compound	system	method	mean Born effective charge of Y [e]	mean Born effective charge of Zr [e]	mean Born effective charge of O [e]	mean Born effective charge of H [e]
monoclinic (P21/c) ZrO2 where Y occupies 3.12% of the cation sites and H occupies 1.56% of the anion sites	zero stress, one Zr31YO63H special quasirandom structure (SQS)	r2SCAN+rVV10	3.87	5.28	-2.65	-0.91